Simulation summary

| Compound | Case | Method | Remark | no. of broken back bonds (whole cell) |
|---|---|---|---|---|
| initially bare (1-102) surface of α-Al2O3 after O → 2 F exchange at 1.6 O sites per nm² | simulation cell with a 1.22 nm² cross-section parallel to the surface | r2SCAN+rVV10 | a rebuilt layer, which a real surface needn't reach | 2 |
| 4H-SiC(000-1) slab whose top C atoms each carry one H, after adsorbing 6.1 H per nm² | simulation cell with a 0.98 nm² cross-section parallel to the surface | r2SCAN+rVV10 | a rebuilt layer, which a real surface needn't reach; on the hexagonally stacked one of this polytype's two terraces | 3 |
| bare Ir(100) following iodine adsorption, 10.2 × 10¹⁴ cm⁻² I added | simulation cell with a 1.18 nm² cross-section parallel to the surface | r2SCAN+rVV10 | a rebuilt layer, which a real surface needn't reach | 8 |